{"compound": "amorphous indium-gallium oxide (1:2 In:Ga)", "system": "O atom (neighbours Ga at 1.83 Å (which has 4 O), Ga at 1.85 Å (4 O), In at 2.53 Å (6 O); 2.79 Å from the defect) at an O vacancy (charge +2; the missing O was bonded to 1 In and 3 Ga; nearest metals Ga at 1.8 Å, Ga at 2.3 Å, In at 2.8 Å, Ga at 3.2 Å and Ga at 3.5 Å)", "method": "HSE06 ΔSCF on r2SCAN geometries", "remark": "not checked against measurements; a learned potential made the glass; without the cell's charged background, about 0.2 eV higher per unit of positive charge", "core-electron binding energy shift ΔCEBE of O 1s from the O mean in the defect-free film [eV]": -0.20}
{"compound": "amorphous In-Ga-Zn oxide (In:Ga:Zn = 1:4:1)", "system": "O atom (neighbours Ga at 1.86 Å (which has 4 O), Ga at 1.94 Å (4 O), Zn at 2.07 Å (5 O), In at 2.35 Å (6 O); 3.4 Å from the defect) at an O vacancy holding one H (charge -1; as H on metal; the missing O was bonded to 1 In and 2 Ga; nearest metals In at 1.8 Å, Ga at 1.8 Å, Ga at 2.4 Å, Ga at 3.2 Å and Ga at 3.3 Å)", "method": "LAK ΔSCF on r2SCAN geometries", "remark": "not checked against measurements; a learned potential made the glass; metals trap two of the electrons, and in HSE06 such forms are almost never as stable as charge +1; without the cell's charged background, about 0.2 eV higher per unit of positive charge", "core-electron binding energy shift ΔCEBE of O 1s from the O mean in the defect-free film [eV]": -0.05}
{"compound": "pristine monoclinic HfO₂(001)", "system": "O atom (bonded to C, and to Hf of the surface) of intact adsorbed CoCp(CO)2, surface coverage 0.95 nm⁻²", "method": "r2SCAN ΔSCF on r2SCAN+rVV10 geometries", "remark": "not checked against measurements; the surface is metastable, as it has a lower form; a bond of the surface opens; less sure, as electrons probably drifted into a level that the hole pulls down", "core-level O 1s binding-energy shift (relative to O bonded to C in gaseous CoCp(CO)2) [eV]": -1.91, "final-state (screening) part of the O 1s shift (relative to O bonded to C in gaseous CoCp(CO)2) [eV]": -1.36}
{"compound": "amorphous indium-zinc oxide (5:1 In:Zn)", "system": "O atom (of a hydroxyl; neighbours In at 2.19 Å (which has 5 O), In at 2.22 Å (6 O), In at 2.44 Å (6 O); H at 0.984 Å; 0.98 Å from the defect) at interstitial H (charge -1; as a hydroxyl; nearest metals In at 2.5 Å, In at 2.6 Å, In at 2.6 Å, In at 2.8 Å and In at 2.9 Å)", "method": "LAK ΔSCF on r2SCAN geometries", "remark": "a learned potential made the glass; it may ionize in a larger cell; metals trap two of the electrons, and in HSE06 such forms are almost never as stable as charge +1; without the cell's charged background, about 0.2 eV higher per unit of positive charge", "core-electron binding energy shift ΔCEBE of O 1s from the O mean in the defect-free film [eV]": 1.23}
{"compound": "amorphous HfO₂/amorphous SiO₂ heterostructure", "system": "O atom (bonded to 1 O at 1.44 Å and 2 Hf at 2.14 Å; 2.5 Å from the defect's centre; 1.0 Å into the amorphous HfO2 from the interface) at interstitial O (charge 0; 0.7 Å into the amorphous SiO2 from the interface) in a stack", "method": "r2SCAN ΔSCF on HSE06 geometries", "remark": "atoms' shifts narrowly missed their lab check; one small model of the interface; includes a wider rearrangement of the stack; atoms move off their sites", "oxygen 1s binding energy minus its average over the interior of the amorphous HfO₂ lacking the defect [eV]": 2.45}
{"compound": "amorphous In-Zn oxide (In:Zn = 1:5)", "system": "O atom (of those within 4 Å) whose 1s level changes most at an O vacancy holding one H (charge +1)", "method": "r2SCAN ΔSCF", "remark": "not checked against measurements; a learned potential made the glass; without the cell's charged background, about 0.2 eV higher per unit of positive charge; some sites include a lasting rearrangement of the glass", "avg. ΔBE(O 1s) (19 sites, vs. mean O BE of the defect-free film) [eV]": 0.08, "O 1s binding energy minus its mean over O atoms in the defect-free film, lowest of 19 sites [eV]": -0.84, "O 1s core-level binding energy shift relative to the O average in the defect-free film (maximum over 19 sites) [eV]": 0.62, "ΔBE(O 1s) vs. the defect-free film's O mean, avg. of the 4 sites bonded to 2 In + 2 Zn [eV]": 0.07, "ΔBE(O 1s) vs. the defect-free film's O mean, avg. of the 5 sites bonded to 1 In + 3 Zn [eV]": 0.08, "mean O 1s core-level binding-energy shift over the 5 sites bonded to 4 Zn (relative to the O mean in the defect-free film) [eV]": 0.30}
{"compound": "SiO₂/4H-SiC(11̄00) interface", "system": "O atom (bonded to 1 H at 1.04 Å and 2 Si at 1.74 to 1.79 Å; bonded to the added H; 0.4 Å into the amorphous SiO2 from the interface) at interstitial H (charge +1; 1.3 Å into the amorphous SiO2 from the interface) in a stack", "method": "r2SCAN ΔSCF on HSE06 geometries", "remark": "atoms' shifts narrowly missed their lab check; one small model of the interface", "EB(O 1s, with defect) − EB(O 1s, same atom without defect) [eV]": 2.84}
{"compound": "amorphous phase of In-Ga-Zn-O with 3:2:1 cation stoichiometry", "system": "O atom (neighbours Ga at 1.92 Å (which has 5 O), In at 2.06 Å (5 O), In at 2.12 Å (5 O); 2.67 Å from the defect) at interstitial H (charge -1; as H on metal; nearest metals Zn at 1.7 Å, In at 1.8 Å, In at 2.6 Å, In at 3.3 Å and Ga at 3.7 Å)", "method": "r2SCAN ΔSCF", "remark": "not checked against measurements; a learned potential made the glass; usually not the lowest form at this charge; without the cell's charged background, about 0.2 eV higher per unit of positive charge", "core-electron binding energy shift ΔCEBE of O 1s from the O mean in the defect-free film [eV]": -0.54}